- α-cristobalite SiO₂(101) with 4.9 single Si-OH groups per nm², reaction Hf-O-H* + ZnEt2 → Hf-O-ZnEt* + C2H6 (next cycle's ligand exchange; following O-H* + HfCl4 → O-HfCl3* + HCl and then O-HfCl3* + H2O → O-HfCl2(OH)* + HCl and then O-HfCl2(OH)* + H2O → O-HfCl(OH)2* + HCl and then O-HfCl(OH)2* + H2O → O-Hf(OH)3* + HCl; the grafted Hf is bonded to one O and one OH of the surface), 1.63 nm² cell: ωB97M-V//r2SCAN+rVV10 (remark: r2SCAN+rVV10 missed its lab check on barriers) activation barrier (from the adsorbed state) 1.04 eV, transition-state energy (relative to the separated reactants) 0.25 eV, reverse barrier (from the adsorbed products) 1.81 eV, overall barrier (largest rise from any state to a later one, desorption included) 1.04 eV
- Cl-covered Si(001)-2×1, reaction GeH4(g) + Cl* → H* + GeH3Cl(g) (exchange with a surface group; the two bonds swap partners) at a surface Si atom, 2.36 nm² cell: ωB97M-V//r2SCAN+rVV10 (remark: not checked against measurements) activation barrier (from the adsorbed state) 1.66 eV, transition-state energy (relative to the separated reactants) 1.52 eV, reverse barrier (from the adsorbed products) 1.44 eV, overall barrier (largest rise from any state to a later one, desorption included) 1.66 eV
- bare TiN(100), reaction Ru(dmbd)(CO)3 → RuC9H10O3* (in which its C bonds to the surface's N; Ru(dmbd)(CO)3 = tricarbonyl(2,3-dimethylbutadiene)ruthenium), 1.16 nm² cell: r2SCAN+rVV10 (remark: this method missed its lab check on barriers) activation barrier (from the adsorbed state) 0.71 eV, transition-state energy (relative to the separated reactants) -1.08 eV
- otherwise bare GaN(101̄0) surface under −3.0% biaxial strain, reaction H* + H* → H2(g) (recombinative desorption) at two bonded surface atoms (Ga-H and N-H), 1.24 nm² cell: RPBE//r2SCAN+rVV10 (remark: r2SCAN+rVV10 missed its lab check on barriers) activation barrier 2.49 eV, reverse barrier (from the adsorbed products) 0.82 eV
- amorphous Ta₂O₅ with 4.7×10¹⁴ OH/cm², reaction O-H* + Hf(MeCp)2Me2 → O-Hf(MeCp)Me2* + MeCpH (Hf(MeCp)2Me2 = dimethylbis(methylcyclopentadienyl)hafnium), 1.27 nm² cell: rev-vdW-DF2//r2SCAN+rVV10 (remark: r2SCAN+rVV10 missed its lab check on barriers; one patch of a glass that a learned potential made; the slab has a lower form) activation barrier (from the adsorbed state) 1.25 eV, transition-state energy (relative to the separated reactants) 0.04 eV
- wurtzite CoO(0001) with 5.7 bridging OH per nm² (a model of cobalt's native oxide), reaction C6H6N* + H2O → aniline + OH* at a full inhibitor layer of aniline (bound by aniline + OH* → C6H6N* + H2O; 3.6 per nm²), 1.40 nm² cell: r2SCAN+rVV10 (remark: this method missed its lab check on layers' densities and losses; includes a rearrangement of the surface) activation barrier (from the adsorbed state) 0.30 eV
- otherwise H-covered 4H-SiC(11-20), reaction H(g) + Cl* → HCl(g) (abstraction by a radical) at a surface Si atom, a neighbouring C bears H, 1.07 nm² cell: ωB97M-V//r2SCAN+rVV10 with a CCSD(T) cluster correction (remark: r2SCAN+rVV10 missed its lab check on barriers) activation barrier (from the adsorbed state) 0.75 eV, transition-state energy (relative to the separated reactants) 0.78 eV, reverse barrier (from the adsorbed products) 0.58 eV, overall barrier (largest rise from any state to a later one, desorption included) 0.78 eV
- hydroxylated wurtzite ZnO(0001), with 5.6 bridging OH per nm², reaction O-H* + GaCl3 → O-GaCl2* + HCl (first ligand exchange), 1.08 nm² cell: rev-vdW-DF2//r2SCAN+rVV10 (remark: r2SCAN+rVV10 missed its lab check on barriers; the polar slab has an unscreened field; the saddle may be that of another motion) activation barrier (from an intermediate) 1.84 eV, transition-state energy (relative to the separated reactants) -1.59 eV, reverse barrier (from an intermediate) 1.19 eV, overall barrier (largest rise from any state to a later one, desorption included) 2.24 eV
- bare W(110), reaction CH3O3S* + H2O → MeSO3H + OH* at a full inhibitor layer of methanesulfonic acid (bound by MeSO3H → CH3SO3* + ½ H2; 6.1 per nm²), 1.48 nm² cell: rev-vdW-DF2//r2SCAN+rVV10 (remark: r2SCAN+rVV10 missed its lab check on layers' densities and losses; a higher saddle may lie on the way; a lower path may exist; includes a rearrangement of the surface; the top comes before the co-reactant splits) activation barrier (from the adsorbed state) 2.05 eV
- fluorinated monoclinic ZrO2(-111), with 18.0 F per nm², etch step *ZrF5 + HF(g) → *ZrF5-F + H (on 1 O) (HF splitting its H-F bond), 1.33 nm² cell: r2SCAN+rVV10 (remark: not checked against measurements; a lower path may exist; a surface atom is also pulled from its site; the surface is metastable, as it has a lower form) activation barrier (from the adsorbed state) 1.57 eV, transition-state energy (relative to the separated reactants) 0.78 eV, reverse barrier 0.24 eV
- clean molybdenum (110) surface, reaction MoO2Cl2 → MoOCl2* + O* at a full inhibitor layer of HCOOH (bound by HCOOH → CHO2* + ½ H2; 7.2 per nm²), 1.54 nm² cell: rev-vdW-DF2//r2SCAN+rVV10 (remark: not checked against measurements; from a constrained structure, not a true saddle; the adsorbed precursor is ionized, so this holds only at about one per cell) activation barrier (from the adsorbed state) 0.60 eV
- otherwise clean 1 ML Ge/Si(001)-(2×1), reaction GeH2* → GeH* + H* (decomposition of an adsorbed fragment; the group's H moves to a surface Ge atom that is bonded to its site) bridging neighbouring atoms of two dimers in one row (Ge and Ge), 2.36 nm² cell: RPBE//r2SCAN+rVV10 (remark: r2SCAN+rVV10 missed its lab check on barriers; a lower path may exist; the reference surface relaxed to a lower form) activation barrier 1.02 eV, reverse barrier 0.97 eV
- amorphous WO3 with 4.1 OH per nm² (a model of tungsten's native oxide), reaction HfCp(OMe)3 → Hf(C5H5)(OMe)2* + OMe* (HfCp(OMe)3 = (cyclopentadienyl)trimethoxohafnium), 1.46 nm² cell: HSE06-D3(BJ)//r2SCAN+rVV10 (remark: r2SCAN+rVV10 missed its lab check on barriers; a lower path may exist; a structure isn't fully relaxed; one patch of a glass that a learned potential made; other bonds change too; the adsorbed molecule has a nearly broken bond) activation barrier (from the adsorbed state) 0.34 eV
- hydrogenated amorphous silicon nitride (SiN:H) with 20% H (modelled as Si44N62H26), reaction Si-N + H2S → Si-SH + H-N of one molecule with one Si-N bond, at one 1.79 Å bond picked for a low transition state, for a low product and as typical, with the attacked Si bonded to 1 H and 3 N, and the leaving N to 1 H and 2 Si at angles of 109° and 136° to the bond: PBE0-D3(BJ) on r2SCAN+rVV10 geometries (remark: barely checked against measurements; the glass is a bond-switching model; probably about 0.2 eV too low, to judge by coupled cluster on molecules) activation barrier (from the molecule's lowest state beside the bond) 0.22 eV
- bare Cu(111), etch step CH3F(g) → CH3 (on 3 Cu) + F (on 3 Cu) (CH3F breaking its C-F bond), 0.88 nm² cell: RPBE//r2SCAN+rVV10 (remark: not checked against measurements) activation barrier (from the adsorbed state) 1.47 eV, transition-state energy (relative to the separated reactants) 1.68 eV, reverse barrier 1.33 eV, overall barrier (largest rise from any state to a later one) 1.68 eV
- hydroxylated α-Al2O3(0001), with 15.3 bridging OH per nm², reaction O-H* + HfI4 → O-HfI3* + HI (first ligand exchange), 1.37 nm² cell: ωB97M-V//r2SCAN+rVV10 (remark: r2SCAN+rVV10 missed its lab check on barriers; a lower path may exist; a more strongly bound state lies off this path) activation barrier (from the adsorbed state) 1.30 eV